DFT results

indium(II) selenide [#139] by hybrid DFT (HSE06) => computed least direct gap 1.37 eV, computed band gap with spin-orbit coupling 0.13 eV; vs observed: InSe (hexagonal layered): smallest direct gap 1.4 eV; InSe (phase not stated): band gap 1.2 eV (approximate)